Within r2SCAN, the (11-20) trigonal Al3InPAs3 surface (No. 156) (6.1 Å film) is found to have a computed minimum vertical band gap of 1.333 eV.
the (11-20) rhombohedral CuAgCo2 surface (No. 166) (6.5 Å film) was studied in PBEsol, where its surface formation energy equals 1.7 J m⁻².
Within PBEsol, an iron-on-aluminum substitution (site 2 of 2) in D022 niobium trialuminide (No. 139) (1 in 27) is found to have a mean density of states in a window of roughly ±0.4 eV centred on EF of 0.308 states/eV per atom, a spin polarization ratio near the Fermi energy of -19.51 %, a total spin magnetic moment of the cell of 3.634 Bohr magnetons and a largest on-site spin moment of 2.507 Bohr magnetons.
Within BEEF-vdW, orthorhombic In5P2Sb3 (No. 71) (remark: doubtful: it includes the strain energy of another functional's geometry) is found to have a ΔEf of 0.1 eV per atom.